DFT results

| crystal | space group | system | expt. | theory | electron work function [eV] |
|---|---|---|---|---|---|
| Ni(001) surface | - | 8.7 Å slab | work function = 5.22 eV ((001) face) | PBEsol | 5.05 |
| Co1 Ta2(101) surface | I4/mcm | 5.8 Å slab | - | PBE | 4.21 |
| MnP-type NiSi(001) surface | - | 11.0 Å slab | NiSi (Pnma): work function = 4.84 eV (approximate value) | PBEsol | 4.47 |
| ordered Ta₀.₅Nb₀.₅As₀.₅P₀.₅(010) surface | Imm2 | 5.1 Å slab | - | PBE | 4.43 |
| Se1 Si1 Zr1(100) surface | P4/nmm | 5.4 Å slab | - | SCAN | 4.50 |
| vacancy-ordered double perovskite Rb₂WCl₆(111) surface | Fm3̄m | 17.0 Å slab | - | PBE | 3.97 |
| Mg3 Sc1(111) surface | Pm3̄m | 5.2 Å slab | - | revPBE | 3.67 |
| alpha-Ta(001) surface | - | 8.2 Å slab | work function = 4.15 eV (single crystal, (001) face) | PBEsol | 3.88 |
| Li1 Na2 Sn1(101̄0) surface | P6₃/mmc | 8.7 Å slab | - | PBE | 3.25 |
| HfTiS2Se2 | P2/m | sheet, 1 layer | - | PBE | 5.43 |
| CoNiSi2 | P21 | (001) surface, 4.4 Å film | - | PBEsol | 4.81 |
| C3 Nb2 Ta1(010) surface | Immm | 8.9 Å slab | - | PBEsol | 3.63 |